HSE06 predicts that Pb substituting for Ga in L12 Fe3Ga (Pm-3m) (1 in 8) has an energy of substitution of 1.5 eV.
HSE06 predicts that Cl substituting for O in La2BiO2 (I4/mmm) (1 in 10) (remark: doubtful: the average over energy may be far from the value at the Fermi level itself, and can even change the other way) has a density of states within about 0.4 eV of the Fermi energy of 0.067 states/eV per atom.
LDA predicts that KTl2F7 (Cmmm, #65) has a calculated energy band gap of 2.0 eV.
PET-MAD-S 1.6 (machine-learned potential) predicts that Nb3W (R-3m, #166) has a ΔE_f of 0.0 eV atom⁻¹.
r2SCAN gives a neutral vacant antimony site (next to 1 Al and 3 In) in In3AlSb4 (C2, #5) (supercell size: 48 atoms) an average outward relaxation of the first-neighbor shell around the defect of -0.277 Å and a largest atomic shift in the host crystal of 0.955 Å.
PBEsol gives La3MnGaS7 (P63, #173) (remark: not the ground state) a ΔE_f of -1.7 eV atom⁻¹.
HSE12 predicts that the (100) surface of CrAsTe (Pca21, #29) (d_slab = 12.6 Å) has a calculated energy band gap of 0.8 eV.
HSEsol gives a film with its surfaces parallel to the (110) planes of MoPtPd (roughly 11 angstroms thick, using the ordered phase's crystallographic axes, outermost palladium atoms replaced by gold) an E_vac − E_F of 5.4 eV.